First-principles data

Cu(O2)F (space group C2221), at 300 K by r2SCAN+rVV10 -> lattice thermal conductivity (a) 17 W/(m K), lattice thermal conductivity (b) 2.9 W/(m K), lattice thermal conductivity (c) 8.4 W/(m K)
monoclinic ZnBeS₂ (space group Cm), 300 K by r²SCAN -> lattice thermal conductivity 19 W/(m K), isotopically pure lattice thermal conductivity 20 W/(m K), lattice thermal conductivity in 100 nm grains 7.5 W/(m K), lattice thermal diffusivity 9.6 mm²/s, isochoric heat capacity 2.02 MJ/(m³ K), heat capacity weighted anharmonic linewidth percent of frequency 0.70
trigonal Ba₃MnSb₂O₉ (space group P3̄m1), 300 K by r2SCAN+U -> lattice thermal conductivity 4.4 W/(m K), isotopically pure lattice thermal conductivity 4.4 W/(m K), lattice thermal conductivity in 100 nm grains 3.2 W/(m K), lattice thermal diffusivity 1.8 mm²/s, isochoric heat capacity 2.46 MJ/(m³ K), heat capacity weighted anharmonic linewidth percent of frequency 2.3
monoclinic NdYb₃S₆ (space group P2₁/m), 600 K by r2SCAN+rVV10 (remark: metallic, and in good metals electrons carry most of the heat; the lattice part leaves out scattering by electrons, so may be too high) -> lattice thermal conductivity 1.7 W/(m K), isotopically pure lattice thermal conductivity 1.7 W/(m K), lattice thermal conductivity in 100 nm grains 1.3 W/(m K), lattice thermal diffusivity 0.94 mm²/s, isochoric heat capacity 1.79 MJ/(m³ K), heat capacity weighted anharmonic linewidth percent of frequency 3.1
orthorhombic Ba₂ZnSnS₅ (space group Cmc2₁), 600 K by r2SCAN+rVV10 -> lattice thermal conductivity (a) 1.2 W/(m K), lattice thermal conductivity (b) 0.60 W/(m K), lattice thermal conductivity (c) 0.74 W/(m K)
monoclinic MgGa₂TeO₆ (space group C2/c), 600 K by r²SCAN -> lattice thermal conductivity 3.7 W/(m K), isotopically pure lattice thermal conductivity 3.8 W/(m K), lattice thermal conductivity in 100 nm grains 3.0 W/(m K), lattice thermal diffusivity 1.2 mm²/s, isochoric heat capacity 3.19 MJ/(m³ K), heat capacity weighted anharmonic linewidth percent of frequency 3.9
BaAgBiS3 (space group P21/m), at 300 K by r2SCAN+rVV10 -> lattice thermal conductivity (a) 0.79 W/(m K), lattice thermal conductivity (b) 1.4 W/(m K), lattice thermal conductivity (c) 0.89 W/(m K)
Be3P2 (space group P42/nmc), at 600 K by r²SCAN -> lattice thermal conductivity 7.9 W/(m K), isotopically pure lattice thermal conductivity 7.9 W/(m K), lattice thermal conductivity in 100 nm grains 6.1 W/(m K), lattice thermal diffusivity 2.7 mm²/s, isochoric heat capacity 2.91 MJ/(m³ K), heat capacity weighted anharmonic linewidth percent of frequency 2.9
rhombohedral KScS₂ (space group R3̄m), 600 K by r²SCAN -> lattice thermal conductivity 2.9 W/(m K), isotopically pure lattice thermal conductivity 2.9 W/(m K), lattice thermal conductivity in 100 nm grains 2.5 W/(m K), lattice thermal diffusivity 1.6 mm²/s, isochoric heat capacity 1.76 MJ/(m³ K), heat capacity weighted anharmonic linewidth percent of frequency 3.4
orthorhombic MnSeO₄ (space group Cmcm), 600 K by r2SCAN+U -> lattice thermal conductivity (a) 2.9 W/(m K), lattice thermal conductivity (b) 1.9 W/(m K), lattice thermal conductivity (c) 2.2 W/(m K)
hexagonal La₂OSeF₂ (space group P6₃/m), 300 K by r²SCAN -> lattice thermal conductivity 3.0 W/(m K), isotopically pure lattice thermal conductivity 3.0 W/(m K), lattice thermal conductivity in 100 nm grains 2.3 W/(m K), lattice thermal diffusivity 1.5 mm²/s, isochoric heat capacity 1.97 MJ/(m³ K), heat capacity weighted anharmonic linewidth percent of frequency 1.9
monoclinic ScSeS (space group C2/m), 300 K by r²SCAN -> lattice thermal conductivity (a) 2.3 W/(m K), lattice thermal conductivity (b) 8.4 W/(m K), lattice thermal conductivity (c) 9.2 W/(m K)